formula	case	theory	Bader charge of the reacting Y atom in the activated complex [e]	Bader charge of the reacting O atom in the activated complex [e]	Bader charge of the reacting B atom in the activated complex [e]	Bader charge of the reacting F atom in the activated complex [e]
bare bixbyite Y2O3(111)	ligand transfer O* + BF3 → O-BF2* + F*, which hands F to a top Y atom (originally bonded to 5 O), 1.94 nm² cell	r2SCAN+rVV10	2.22	-1.61	2.47	-0.83